{"formula": "ZrCuGeAs", "sg": "P4/nmm", "case": "Ag substituting for Cu, 1 in 8", "xc": "LDA", "DOS within ~0.4 eV of E_F [states/eV per atom]": 0.196}